Computed values

r2SCAN+U predicts that LiFeO2 (lithium iron(III) oxide) [Immm, orthorhombic] has a density of 2.93 g/cm³. In experiments on LiFeO2 (cubic, Fm-3m), the density is 4.368 g/cm³ (single crystal).
r2SCAN meta-GGA gives FeMnBa2O6 [P4/mmm, tetragonal] a density of 6.59 g/cm³, a cohesive energy (E_coh) of 5.23 eV per atom and a density of states at the Fermi level of 0.154 per eV per atom.
DFT (PBE) gives Ru3Sb2TeS3 [Pc, monoclinic] a density of 7.42 g/cm³, an energy above the convex hull of competing phases of 80 meV/atom and a cohesive energy (E_coh) of 4.50 eV per atom.
r2SCAN+U predicts that zircon-type CrErO4 has a density of 6.12 g/cm³ and an energy above the convex hull of competing phases of -12 meV/atom.
r2SCAN meta-GGA predicts that Ag2TeO4 (silver tellurate) [Cmmm, orthorhombic] has a density of 6.04 g/cm³, an energy above the convex hull of competing phases of 87 meV/atom and a cohesive energy (E_coh) of 3.36 eV per atom.
r2SCAN meta-GGA gives OsMgO4 [I41md, tetragonal] a density of 7.19 g/cm³, a cohesive energy (E_coh) of 5.24 eV per atom and a density of states at the Fermi level of 0.259 per eV per atom.
r2SCAN+U predicts that Mn3Cs2F8 [P-3m1, trigonal] has a density of 3.44 g/cm³.
r2SCAN meta-GGA predicts that Zn4AgIr3 [Im-3m, cubic] has a density of 14.20 g/cm³, a cohesive energy (E_coh) of 3.97 eV per atom and a density of states at the Fermi level of 0.243 per eV per atom.
r2SCAN+U predicts that CoK2O3 [Cmcm, orthorhombic] has a density of 3.43 g/cm³ and an energy above the convex hull of competing phases of 33 meV/atom.
r2SCAN+rVV10 predicts that ReBa2NaO6 [Fm-3m, cubic] has a density of 6.85 g/cm³, an energy above the convex hull of competing phases of -107 meV/atom and a cohesive energy (E_coh) of 5.67 eV per atom.
r2SCAN+U predicts that Co2NaTeO6 [Fdd2, orthorhombic] has a density of 5.34 g/cm³ and an energy above the convex hull of competing phases of 71 meV/atom.
r2SCAN meta-GGA predicts that AlCu2BS4 [I-4, tetragonal] has a density of 3.77 g/cm³ and a cohesive energy (E_coh) of 4.37 eV per atom.
r2SCAN meta-GGA predicts that ZnNi2Hf [Fm-3m, cubic] has a density of 11.06 g/cm³, a cohesive energy (E_coh) of 4.70 eV per atom and a density of states at the Fermi level of 0.58 per eV per atom.
r2SCAN+rVV10 gives NaSrBi [Pnma] a density of 5.34 g/cm³ and a cohesive energy (E_coh) of 2.79 eV per atom.
r2SCAN meta-GGA predicts that Cd3Mg [R-3m, rhombohedral] has a density of 6.91 g/cm³, an energy above the convex hull of competing phases of 39 meV/atom, a cohesive energy (E_coh) of 1.25 eV per atom and a density of states at the Fermi level of 0.33 per eV per atom.
r2SCAN meta-GGA gives TcTiPb2O6 [C2/m, monoclinic] a density of 8.78 g/cm³, an energy above the convex hull of competing phases of 11 meV/atom and a cohesive energy (E_coh) of 5.37 eV per atom.
PBE+D3 predicts that AsF3 [Pnma] has a density of 3.18 g/cm³.
r2SCAN meta-GGA gives TiYGe [I4/mmm, tetragonal] a density of 5.47 g/cm³, an energy above the convex hull of competing phases of -50 meV/atom, a cohesive energy (E_coh) of 5.04 eV per atom and a density of states at the Fermi level of 0.45 per eV per atom.
r2SCAN+U gives MoWMgO7 [R3, rhombohedral] a density of 3.60 g/cm³ and an energy above the convex hull of competing phases of 57 meV/atom.
r2SCAN meta-GGA predicts that Fe4MnLi3O8 [P-42m, tetragonal] has a density of 4.83 g/cm³, a cohesive energy (E_coh) of 4.91 eV per atom and a density of states at the Fermi level of 0.34 per eV per atom.
r2SCAN+rVV10 predicts that PtBr2 (platinum(II) bromide) [C2/c, monoclinic] has a density of 7.24 g/cm³ and a cohesive energy (E_coh) of 3.26 eV per atom. In experiments on PtBr2 (phase not stated), the density is 6.65 g/cm³ (298 K) and the cohesive energy is 2.96 eV per atom (heats of formation).
r2SCAN+D4 gives ThCdBr6 [R-3, rhombohedral] a density of 5.19 g/cm³.
DFT (PBE) gives SnNiF6 [R-3, rhombohedral] a density of 4.32 g/cm³, an energy above the convex hull of competing phases of -64 meV/atom and a cohesive energy (E_coh) of 4.04 eV per atom.
r2SCAN+U predicts that Cr2CoO6 [P42/mnm, tetragonal] has a density of 5.22 g/cm³, an energy above the convex hull of competing phases of 69 meV/atom and a density of states at the Fermi level of 0.14 per eV per atom.
r2SCAN meta-GGA gives AlKICl3 [Pnma, orthorhombic] a density of 2.48 g/cm³, an energy above the convex hull of competing phases of 6 meV/atom and a cohesive energy (E_coh) of 3.41 eV per atom.
DFT (PBE) predicts that RhCoFe2 [F-43m, cubic] has a density of 9.04 g/cm³, an energy above the convex hull of competing phases of 104 meV/atom, a cohesive energy (E_coh) of 5.10 eV per atom and a density of states at the Fermi level of 0.99 per eV per atom.
r2SCAN meta-GGA gives BeAs2 [I41/amd, tetragonal] a density of 4.67 g/cm³ and a density of states at the Fermi level of 0.01 per eV per atom.
DFT (PBE) gives Ir4Rh5Li3 [Imm2, orthorhombic] a density of 13.20 g/cm³, an energy above the convex hull of competing phases of -17 meV/atom, a cohesive energy (E_coh) of 5.40 eV per atom and a density of states at the Fermi level of 0.78 per eV per atom.
r2SCAN meta-GGA gives VTiLa2O6 [R-3, rhombohedral] a density of 6.43 g/cm³ and a cohesive energy (E_coh) of 6.87 eV per atom.
r2SCAN+D4 gives PCl5 (phosphorus pentachloride) [P63/mmc, hexagonal] a density of 2.16 g/cm³ and an energy above the convex hull of competing phases of 32 meV/atom. As measured, PCl5 (P4/n) has a density of 2100 kg/m³ (298 K).
r2SCAN meta-GGA gives PdMnF6 [R-3, rhombohedral] a density of 4.70 g/cm³, an energy above the convex hull of competing phases of -55 meV/atom and a cohesive energy (E_coh) of 3.79 eV per atom.
r2SCAN+U predicts that CoSrO2 [I-42d, tetragonal] has a density of 5.26 g/cm³.